Crystal; Symmetry; System; Method; Maximum distance from Rb to its first-shell neighbors [angstrom]; Strain component in the direction normal to (010) [%]
KO2RbTl2; Cm, monoclinic; biaxially strained by -0.8% in the (010) plane; r2SCAN; 2.824; 0.404